DFT results

formula  space group  system  functional  remark  result
ScZrV2As2  I4mm  -  PBEsol+DMFT  -  calculated energy gap 0.00 eV
TaVWRu  P4mm  -3% uniaxial strain along [110]  MS0  -  mean density of states in a window of roughly ±0.2 eV centred on E_F 0.396 states/eV per atom; avg. Fermi velocity v_F 3.805 10⁵ m/s; energy relative to the unstrained structure 13.14 meV per atom; uniaxial normal stress (compression negative) -9.251 GPa
tetragonal Zr-Pt-Ag-Au compound Zr8Pt2AgAu  I4/mmm, No. 139  -  DFT-r2SCAN  -  lattice parameter along the a axis 4.720 Å; c lattice constant 22.21 Å; density ρ 9.565 g cm⁻³; mean nearest-neighbour (NN) spacing 2.942 Å; shortest bond length from Au to its first coordination sphere 3.000 Å; d_max from Au to its first coordination shell 3.337 Å
ZnSiN2  I-42d  -  DFT-HSE06  doubtful: it includes the strain energy of another functional's geometry  E_form -0.87 eV atom⁻¹
tetragonal Ba-Al-Au-Ga compound BaAlAu2Ga  I-4m2, No. 119  -  DFT-HSE06  -  E_form -0.58 eV atom⁻¹
tetragonal zirconium titanium silicide ZrTiSi  I4/mmm, No. 139  -  DFT-r2SCAN  -  E_form -0.81 eV atom⁻¹
monoclinic niobium aluminum indium carbide Nb6AlIn2C3  Cm, No. 8  -  BEEF-vdW  -  mean density of states in a window of roughly ±0.4 eV centred on E_F 0.400 states/eV per atom; energy of mixing ΔE_mix (reference states: Nb2InC and Nb2AlC, both in space group R3m) 11.49 meV per atom
triclinic MgCdSeS  P1, No. 1  -  DFT-PBEsol  doubtful  hole conductivity effective mass (directional harmonic mean) 0.493 m₀
L12 CrNi3  Pm-3m, No. 221  -2% uniaxial strain along [001]  MEAM (force field)  -  lowest optical phonon frequency at Γ (imaginary shown as negative) 182.6 cm-1
Ga2Te4S  C2/m  -  r2SCAN+D3(BJ)  -  ⟨d_NN⟩ for Te 2.606 Å; ⟨d_NN⟩ for S 2.762 Å
SnSi4O9  C2  -  DFT-r2SCAN  -  mean atomic volume 11.2 Å3/atom
tetragonal Mg-Sr-Er compound Mg4SrEr  I-4m2, No. 119  -  r2SCAN+SOC  -  calculated energy gap 0.00 eV